Calculated properties

- SrCa6Mg2 (space group P4/mmm), La_Ca defect (site 2 of 3), site fraction 1/24: GGA-PBEsol substitution energy 0.40 eV
- Sc3HfC2S2 (space group P3m1), Te_S defect (next to 3 Hf and 3 Sc), site fraction 1/8: r2SCAN+SOC (remark: doubtful: it includes the strain energy of another functional's geometry) substitution energy 2.91 eV
- TiCo2Al (space group P4/mmm), Zr_Ti defect, site fraction 1/8: SevenNet-l3i5 (machine-learned potential) substitution energy 0.63 eV
- NiAuSnSb (space group P3m1), As_Sn defect, site fraction 1/9: MACE-MPA-0 (machine-learned potential) substitution energy 0.44 eV
- δ-Al3Ni2 (space group P-3m1), Li substituting for Ni, 1 in 12: HSE (remark: doubtful: it includes the strain energy of another functional's geometry) substitution energy 1.66 eV
- perovskite strontium ferrate(IV), P_O defect, site fraction 1/24: r²SCAN (remark: doubtful) substitution energy 2.50 eV
- Cs2LiBi (space group Cmcm), Te_Bi defect, site fraction 1/8: r²SCAN substitution energy -0.85 eV
- wolframite-type MgWO4 (space group P2/c), In substituting for W, 1 in 4: DFT-LDA (remark: doubtful: it includes the strain energy of another functional's geometry) substitution energy 9.65 eV
- Ti3V3C5N (space group P4/mmm), P substituting for C (site 3 of 3), 1 in 20: GGA-PBEsol substitution energy 1.87 eV
- ilmenite magnesium titanate, Ir_Mg defect, site fraction 1/8: r²SCAN substitution energy 7.26 eV
- Mg6Ir2Ag (space group P-3m1), Al substituting for Mg (next to 4 Ir and 10 Mg), 1 in 24: OFR2 (remark: doubtful: it includes the strain energy of another functional's geometry) substitution energy -0.28 eV
- CsRbBr2F2 (space group I4mm), Ba_Rb defect, site fraction 1/5: WC (remark: doubtful: it includes the strain energy of another functional's geometry) substitution energy -2.55 eV
- ordered GaP0.875As0.125 (space group Fmm2), Si_Ga defect (site 4 of 4), site fraction 1/24: PET-MAD-S 1.6 (machine-learned potential) substitution energy 0.70 eV
- calcium monophosphide (space group P-62m), Sb_P defect (site 2 of 2), site fraction 1/36: PET-OMat-S (machine-learned potential) substitution energy 0.85 eV
- In3Te4 (space group R-3m), Co substituting for In (site 1 of 2), 1 in 12: r²SCAN (remark: doubtful: it includes the strain energy of another functional's geometry) substitution energy 1.57 eV
- Zn8SSe7 (space group P3m1), Cl substituting for Se (site 3 of 7), 1 in 21: DFT-LDA (remark: doubtful: it includes the strain energy of another functional's geometry) substitution energy 1.12 eV
- LaLuSc2O6 (space group Imm2), Cl_O defect (site 3 of 3), site fraction 1/18: MACE-MPA-0+D3(BJ) (machine-learned potential) substitution energy 2.89 eV
- TaMoSe2Te2 (space group P3m1), Br_Te defect (site 1 of 4), site fraction 1/12: SevenNet-l3i5 (machine-learned potential) (remark: doubtful: it includes the strain energy of another functional's geometry) substitution energy 0.15 eV
- Sc5Si3 (space group P6_3/mcm), Nb_Sc defect (8-fold site), site fraction 1/30: HSE substitution energy 0.41 eV
- tantalum disilicide (space group P3_212), Mg_Ta defect, site fraction 1/9: SevenNet-0 (machine-learned potential) substitution energy 2.15 eV
- NiZrP2 (space group P4/nmm), B_P defect (8-fold site), site fraction 1/16: MACE-MPA-0 (machine-learned potential) substitution energy 1.55 eV
- La4Pd2Sn5 (space group C2/m), Ca_La defect (15-fold site), site fraction 1/12: HSE substitution energy 0.87 eV
- FeNiAl2 (space group P4/mmm), Cu_Ni defect, site fraction 1/8: HSE substitution energy 0.78 eV
- MgCd6ZnSe8 (space group I-4m2), S_Se defect (next to 3 Cd and 1 Mg), site fraction 1/16: r2SCAN+rVV10 substitution energy -0.30 eV
- Ba2MgZn3Si4 (space group P-4m2), In_Zn defect (4-fold site), site fraction 1/12: GGA-PBEsol substitution energy -0.15 eV
- Nb3Te4 (space group P6_3/m), Cd_Nb defect, site fraction 1/18: r2SCAN-L (remark: doubtful: it includes the strain energy of another functional's geometry) substitution energy 1.42 eV
- ZrTaC2 (space group R-3m), Hf_Zr defect, site fraction 1/8: DFT-LDA (remark: doubtful: it includes the strain energy of another functional's geometry) substitution energy -0.22 eV
- BaPdSi3 (space group I4mm), Sb_Si defect (5-fold site), site fraction 1/15: GGA-PBEsol substitution energy -0.06 eV
- TiRh3In2 (space group P4/mmm), Ta_Ti defect, site fraction 1/4: SevenNet-0 (machine-learned potential) substitution energy 0.85 eV
- pyrochlore indium germanate, Ru_Ge defect, site fraction 1/8: r²SCAN substitution energy 2.34 eV
- Cd3Hg2Zn2S7 (space group Cm), Ga_Hg defect (site 1 of 2), site fraction 1/6: HSE (remark: doubtful: it includes the strain energy of another functional's geometry) substitution energy -0.55 eV
- Sc2TiZnN (space group P2/m), Ga_Zn defect, site fraction 1/6: r²SCAN substitution energy -0.88 eV